First-principles data

Task: estimate the r²SCAN+SOC result for a (010) slab of SrZn₂Al₅ [Immm] (thickness t = 7.3 Å) (remark: doubtful: it includes the strain energy of another functional's geometry).
Answer: surface energy 0.9 J/m²

Task: estimate the r2SCAN result for a (100) slab of potassium cuprate(III) [Cmcm] (thickness t = 8.9 Å).
Answer: surface energy 0.3 J/m²